Task: estimate the r2SCAN meta-GGA result for Ru at the Σ13 (320)[001] symmetric tilt grain boundary in fcc Cu (substituting for Cu, 1.45 solute atoms per nm²).
Answer: closest Ru-Cu approach 2.66 Å, net Bader charge of the Ru solute atom -0.14 e and solute-induced expansion normal to the boundary (relative to the clean boundary) 0.00 Å